DFT results

CdHg4SSe4(010) slab (space group Imm2), d_slab = 4.3 Å | PBEsol | surface energy σ 0.19 J m⁻²
Pd3In (space group P63/mmc) | r2SCAN+rVV10 | atomic volume 15.8 Å³/atom
Ir2NiCu2Al5(010) slab (space group Amm2), d_slab = 8.3 Å | HISS | density of states within about 0.2 eV of the Fermi energy 0.278 states/eV per atom
CaYAuAg (space group F-43m) | SCAN+rVV10 | density of states within about 0.4 eV of the Fermi energy 0.619 states/eV per atom
In4GaAs4Sb (space group Cm), neutral As vacancy (site 2 of 4), 30-atom cell | LDA | computed gap between the highest occupied and lowest unoccupied levels 0.000 eV
Mo3SnS7Te (space group P3m1), substitutional Sc on the Mo site (Sc(Mo)) (site 1 of 3), 1 of 9 replaced | LDA (remark: doubtful: it includes the strain energy of another functional's geometry) | ΔE_sub -0.95 eV
CaYPt2, (110) film, about 10 Å thick (on the ordered crystal's own axes) | HISS | computed energy gap 0.00 eV
VSn3S3Se5 (space group Pm), sheet, 1 layer | optPBE-vdW | net magnetization 0.06 μB per atom
YbVO4(110) slab (space group I41/amd), d_slab = 4.9 Å | HISS | net magnetization 0.17 μB per atom
PdAgSn4(101) slab (space group P4/mmm), d_slab = 11.4 Å | r2SCAN | ⟨dNN⟩ 2.786 angstrom | distance between the top and bottom atomic planes of the slab 9.592 angstrom | separation of the closest pair of atoms 2.714 angstrom
WMo3S2Te6 (space group Pm) | r2SCAN+SOC | density of states within about 0.4 eV of the Fermi energy 0.304 states/eV per atom
As2O3, substitutional Si on the As site (Si(As)) (site 2 of 2) in a sheet, 1 of 8 replaced | HISS | computed widest band gap in the vicinity of the Fermi level 3.692 eV | computed gap between the highest occupied and lowest unoccupied levels 3.692 eV | total spin moment per cell 1 Bohr magnetons | maximum atom-resolved spin moment 0.141 Bohr magnetons
CdSnWO6 (space group P42nm) | r2SCAN+rVV10 | effective mass of electrons 0.82 m₀
ZnMoF6, substitutional Fe on the Mo site (Fe(Mo)) in a sheet, 1 of 4 replaced | HISS | total spin moment per cell 10 Bohr magnetons | maximum atom-resolved spin moment 4.333 Bohr magnetons
Mg3SeTe2 (space group Cc), substitutional Ag on the Mg site (Ag(Mg)) (site 1 of 3), 1 of 18 replaced | LDA (remark: doubtful: the moment doesn't fit the electron count, so bands are partly filled on this k-mesh) | computed widest band gap in the vicinity of the Fermi level 1.910 eV | computed gap between the highest occupied and lowest unoccupied levels 0.000 eV
Pb5TeSe4 (space group P-1) | r2SCAN | computed energy gap 0.76 eV
ScMoO2 (space group R-3m), (11-20) surface, 10.6 Å film | HSE06 | work function φ 2.05 eV
LaNiAl (space group P21/c), substitutional Cd on the Al site (Cd(Al)), 1 of 8 replaced | MS-B86bl | density of states within about 0.4 eV of the Fermi energy 0.606 states/eV per atom
La2YSc(11-20) slab (space group R3m), d_slab = 3.5 Å | r2SCAN+SOC | work function φ 2.72 eV
half-Heusler LuPtSb (space group F-43m), (110) surface, 6.8 Å film | HISS | computed energy gap 0.34 eV
purple plague (AuAl2) | r2SCAN | lattice constant a 6.010 angstrom [experimental value: a = 6 Å (fluorite, 298 K)]
MgZr, slab model of the (001) surface, ≈10-Å-thick layer, film plane {100} in the underlying cubic frame | EV93 | work function φ 3.31 eV
BaMgAsH (space group P3m1), (11-20) surface, 9.0 Å film | LDA | ionization energy 4.36 eV
Be2Ge2PSbAs2 (space group C2) | GAM | formation energy per atom 0.14 eV atom⁻¹
Y4BiTe3 (space group Cmmm) | optB88-vdW | density of states within about 0.4 eV of the Fermi energy 0.529 states/eV per atom
NbPt6Ni2 (space group C2/m) | MACE-MPA-0 (machine-learned potential) | bulk modulus B0 242 GPa
La3InO6 (space group Cmc21), Pb substituting for In, 1 in 4 | LDA | computed widest band gap in the vicinity of the Fermi level 1.466 eV | computed gap between the highest occupied and lowest unoccupied levels 0.206 eV
beta-USi2 (space group P6/mmm), (11-20) surface, 6.0 Å film | PBEsol | net magnetization 0.67 μB per atom
Zr10Ga6C (space group P-31m), neutral B interstitial (B(i)), 34 atoms/cell | r2SCAN+SOC | density of states within about 0.4 eV of the Fermi energy 0.712 states/eV per atom
MgAgCu2(100) slab (space group I4/mmm), d_slab = 3.8 Å | r2SCAN+SOC | surface energy σ 1.15 J m⁻²
W2V2S7Se (space group P1), substitutional Sb on the vanadium site (Sb(V)) (site 1 of 2), 1 of 4 replaced | PBEsol+DMFT | largest lasting magnetic moment of any d shell in the paramagnetic regime 0.631 Bohr magnetons | max. instantaneous d moment 1.878 Bohr magnetons
Hf3ZrO2 (space group Imma) | r2SCAN | density of states within about 0.4 eV of the Fermi energy 0.446 states/eV per atom